{"compound": "HfPd2Cu", "space_group": "I4/mmm", "system": "(100) surface, 9.8 Å film", "method": "HISS+SOC", "density of states within about 0.2 eV of the Fermi level [states/eV per atom]": 0.505}